DFT results

crystal	symmetry	theory	remark	formation energy from the elements [eV per atom]
cubic MgAg2Au	Fm-3m	DFT (PBE)	-	-0.23
Ba3BPO3	P63/mmc	SevenNet-0 (machine-learned potential)	-	-2.30
WAg	Pmma	DFT-LDA	-	0.62
In3PAsSb	P3m1	MACE-MPA-0 (machine-learned potential)	-	-0.17
orthorhombic Pb3ZrHf2O9	Cmmm	DFT (PBEsol)	-	-2.60
Pb3Se2Te	C2/c	DFT-LDA	doubtful: it includes the strain energy of another functional's geometry	-0.44
orthorhombic HfNbTi2O8	Cmm2	DFT (PBE)	-	-2.99
Hg2Cd3S2Se3	R3m	r2SCAN meta-GGA	doubtful: it includes the strain energy of another functional's geometry	-0.53
orthorhombic TbMo2CrFe9	Imm2	DFT (PBE)	-	-0.01
In3SbTe6	R3m	PBE+D3(BJ)	-	-0.22
monoclinic Bi6Fe2Ti3O18	Cm	PBE+U	-	-2.22
Sn4SSe2Te	Pm	SevenNet-0 (machine-learned potential)	doubtful: it includes the strain energy of another functional's geometry	-0.38
trigonal Ga2S2Se	P-3m1	r²SCAN+D3(BJ)	doubtful: it includes the strain energy of another functional's geometry	-0.54
triclinic V4Cr2Co3O18	P-1	PBE+U	-	-1.95
tetragonal Ca6CN2Te	P4/mmm	DFT (PBEsol)	-	-0.64
orthorhombic AgAuSn8	C222	MACE-MPA-0 (machine-learned potential)	-	-0.02